HSE06 predicts that Al-site Fe in alpha-aluminium oxide in R3̄c, rhombohedral (charge 0, spin 5/2, about C3 symmetry, nucleus: Al with 6 O at 1.86 to 1.97 Å, 2.71 Å from the atom with the most spin) (remark: the isotropic part lacks core polarization) has a ²⁷Al principal hyperfine constant Aii (smallest in magnitude) of -1.04 MHz, an intermediate-magnitude principal value of the ²⁷Al hyperfine tensor of -1.04 MHz and a largest-magnitude principal value of the ²⁷Al hyperfine tensor of 1.64 MHz.